a dielectric-dependent hybrid + SOC run on PbTi0.25Hf0.75O3/Ca0.5Pb0.5Sn0.5Ti0.5O3 heterojunction, strained to Ca0.5Pb0.5Sn0.5Ti0.5O3 (001) finished: valence band offset ΔEv (positive if lower in Ca0.5Pb0.5Sn0.5Ti0.5O3) = -0.169 eV, calculated band gap Eg of PbTi0.25Hf0.75O3 = 2.854 eV, calculated band gap Eg of Ca0.5Pb0.5Sn0.5Ti0.5O3 = 3.414 eV